First-principles data

When an F atom (bonded to B; accepting an H bond from O; one of 2 alike) of intact adsorbed BF3 on hydroxylated m-HfO2(001) at a bridging OH coverage of 7.6 nm⁻² (coverage 0.95 × 10¹⁴ cm⁻²) is calculated with HSE06 ΔSCF on r2SCAN+rVV10 geometries (remark: its lab check passed, but had no case like this), the F 1s binding energy (referenced to the vacuum level of the adsorbate-free surface, calibrated to one measured line) is 691.18 eV.